Task: estimate the r²SCAN result for Dy1 Li1 O2 (P2_1/c).
Answer: Vzz(Li) 0.37 ×10²¹ V/m², EFG asymmetry parameter η at the Li site 0.85, magnitude of e²qQ/h at the Li site 0.358 MHz and highest ν_NQR(Li) 0.199 MHz

Q: What does r²SCAN give for Al2 As4 Ca3 (Pnnm)?
A: The Vzz(Al) is -0.82 ×10²¹ V/m², the EFG asymmetry parameter η at the Al site is 0.60, the magnitude of e²qQ/h at the Al site is 2.92 MHz and the highest ν_NQR(Al) is 0.826 MHz.

Q: What does r²SCAN give for Ag1 F6 Mg1 Sc1 (P-31c)?
A: The Vzz(Ag) is 0.23 ×10²¹ V/m², the EFG asymmetry parameter η at the Ag site is 0.00, the Vzz(Mg) is 0.46 ×10²¹ V/m², the EFG asymmetry parameter η at the Mg site is 0.00, the magnitude of e²qQ/h at the Mg site is 2.21 MHz and the highest ν_NQR(Mg) is 0.662 MHz.

Task: estimate the r²SCAN result for Al12 Mg3 Zn1 (P4/mmm).
Answer: Vzz(Zn) 0.48 ×10²¹ V/m², EFG asymmetry parameter η at the Zn site 0.00, magnitude of e²qQ/h at the Zn site 1.40 MHz and highest ν_NQR(Zn) 0.421 MHz

Task: estimate the r2SCAN+rVV10 result for Ra4PbTe5 (I4/mmm).
Answer: Vzz(Pb) -13.8 ×10²¹ V/m² and EFG asymmetry parameter η at the Pb site 0.00

Q: What does r²SCAN give for Chevrel-phase SmMo6Se8?
A: The Vzz(Mo) is -3.31 ×10²¹ V/m², the EFG asymmetry parameter η at the Mo site is 0.77, the magnitude of e²qQ/h at the Mo site is 1.76 MHz and the highest ν_NQR(Mo) is 0.483 MHz.

Task: estimate the r2SCAN+rVV10 result for Ho6CoTe2 (P-62m).
Answer: Vzz(Co) 6.20 ×10²¹ V/m², EFG asymmetry parameter η at the Co site 0.00, magnitude of e²qQ/h at the Co site 63.0 MHz, highest ν_NQR(Co) 13.5 MHz, Vzz(Te) -9.23 ×10²¹ V/m² and EFG asymmetry parameter η at the Te site 0.00

Task: estimate the r²SCAN result for Rh4Zn (I4/m).
Answer: Vzz(Rh) -1.94 ×10²¹ V/m², EFG asymmetry parameter η at the Rh site 0.84, Vzz(Zn) 0.64 ×10²¹ V/m², EFG asymmetry parameter η at the Zn site 0.00, magnitude of e²qQ/h at the Zn site 1.88 MHz and highest ν_NQR(Zn) 0.564 MHz

Q: What does r²SCAN give for In1 Sr3 (P4/mmm)?
A: The Vzz(In) is -3.95 ×10²¹ V/m², the EFG asymmetry parameter η at the In site is 0.00, the magnitude of e²qQ/h at the In site is 73.7 MHz and the highest ν_NQR(In) is 12.3 MHz.

Q: What does r²SCAN give for Ba3Rh4Ge4 (I-43m)?
A: The Vzz(Ge) is -7.74 ×10²¹ V/m², the EFG asymmetry parameter η at the Ge site is 0.00, the magnitude of e²qQ/h at the Ge site is 36.7 MHz and the highest ν_NQR(Ge) is 6.11 MHz.

Q: What does r²SCAN give for Ga1 Ru3 Ta2 (Cmmm)?
A: The Vzz(Ta) is -6.07 ×10²¹ V/m², the EFG asymmetry parameter η at the Ta site is 0.37, the magnitude of e²qQ/h at the Ta site is 466 MHz, the highest ν_NQR(Ta) is 98.4 MHz, the Vzz(Ga) is 3.03 ×10²¹ V/m² and the EFG asymmetry parameter η at the Ga site is 0.31.

Q: What does r2SCAN+rVV10 give for LiTl2LaBr6 (P21/c)?
A: The Vzz(La) is -1.44 ×10²¹ V/m², the EFG asymmetry parameter η at the La site is 0.88, the magnitude of e²qQ/h at the La site is 7.16 MHz and the highest ν_NQR(La) is 1.41 MHz.

Task: estimate the r2SCAN+rVV10 result for C12H44Cl12In2N6O4 (P-1).
Answer: Vzz(In) 1.63 ×10²¹ V/m², EFG asymmetry parameter η at the In site 0.71, magnitude of e²qQ/h at the In site 30.4 MHz and highest ν_NQR(In) 4.85 MHz

Q: What does r²SCAN give for La1 Pd1 Rh1 Sb2 (P4/nmm)?
A: The Vzz(La) is 1.56 ×10²¹ V/m², the EFG asymmetry parameter η at the La site is 0.00, the magnitude of e²qQ/h at the La site is 7.78 MHz, the highest ν_NQR(La) is 1.67 MHz, the Vzz(Rh) is -4.04 ×10²¹ V/m² and the EFG asymmetry parameter η at the Rh site is 0.00.

Task: estimate the r²SCAN result for B2 Ga2 O7 Sr1 (Cmcm).
Answer: Vzz(Sr) 5.68 ×10²¹ V/m², EFG asymmetry parameter η at the Sr site 0.81, magnitude of e²qQ/h at the Sr site 41.9 MHz, highest ν_NQR(Sr) 6.60 MHz, Vzz(Ga) 3.48 ×10²¹ V/m² and EFG asymmetry parameter η at the Ga site 0.54

Task: estimate the r²SCAN result for Hf1 Sc1 Se3 (C2/m).
Answer: Vzz(Sc) 1.24 ×10²¹ V/m², EFG asymmetry parameter η at the Sc site 0.65, magnitude of e²qQ/h at the Sc site 6.62 MHz, highest ν_NQR(Sc) 1.36 MHz, Vzz(Hf) 5.91 ×10²¹ V/m² and EFG asymmetry parameter η at the Hf site 0.37

Task: estimate the r2SCAN+rVV10 result for Ba1 Ca1 Ge1 Se4 (P2_1/m).
Answer: Vzz(Ba) 4.73 ×10²¹ V/m², EFG asymmetry parameter η at the Ba site 0.95, magnitude of e²qQ/h at the Ba site 27.0 MHz, highest ν_NQR(Ba) 15.4 MHz, Vzz(Ca) 1.75 ×10²¹ V/m² and EFG asymmetry parameter η at the Ca site 0.76

Q: What does r2SCAN+rVV10 give for Hg(ClO4)2·6H2O (P-3m1)?
A: The Vzz(H) is 3.97 ×10²¹ V/m², the EFG asymmetry parameter η at the H site is 0.11, the magnitude of e²qQ/h at the H site is 0.274 MHz, the highest ν_NQR(H) is 0.213 MHz, the Vzz(Cl) is -0.192 ×10²¹ V/m² and the EFG asymmetry parameter η at the Cl site is 0.00.

Q: What does r2SCAN+rVV10 give for K2 Pu1 Te4 Y1 (P2/m)?
A: The Vzz(Y) is 0.56 ×10²¹ V/m² and the EFG asymmetry parameter η at the Y site is 0.50.

Task: estimate the r²SCAN result for Bi3 Rh2 (R-3c).
Answer: Vzz(Rh) 0.16 ×10²¹ V/m², EFG asymmetry parameter η at the Rh site 0.08, Vzz(Bi) 55.7 ×10²¹ V/m², EFG asymmetry parameter η at the Bi site 0.24, magnitude of e²qQ/h at the Bi site 568 MHz and highest ν_NQR(Bi) 94.3 MHz

Task: estimate the r²SCAN result for Ni3 Sr1 Zn9 (C2/m).
Answer: Vzz(Sr) 5.92 ×10²¹ V/m², EFG asymmetry parameter η at the Sr site 0.26, magnitude of e²qQ/h at the Sr site 43.7 MHz and highest ν_NQR(Sr) 7.23 MHz

Q: What does r²SCAN give for AgZnF6 (P-31c)?
A: The Vzz(F) is 25.7 ×10²¹ V/m² and the EFG asymmetry parameter η at the F site is 0.17.

Q: What does r²SCAN give for As3 K1 O12 Sn2 (R-3c)?
A: The Vzz(K) is -3.48 ×10²¹ V/m², the EFG asymmetry parameter η at the K site is 0.00, the magnitude of e²qQ/h at the K site is 5.08 MHz, the highest ν_NQR(K) is 2.54 MHz, the Vzz(Sn) is -0.79 ×10²¹ V/m² and the EFG asymmetry parameter η at the Sn site is 0.00.

Q: What does r2SCAN+rVV10 give for K2ZnSbH (P21/m)?
A: The Vzz(Zn) is 14.7 ×10²¹ V/m², the EFG asymmetry parameter η at the Zn site is 0.02, the magnitude of e²qQ/h at the Zn site is 43.4 MHz, the highest ν_NQR(Zn) is 13.0 MHz, the Vzz(Sb) is 11.2 ×10²¹ V/m² and the EFG asymmetry parameter η at the Sb site is 0.41.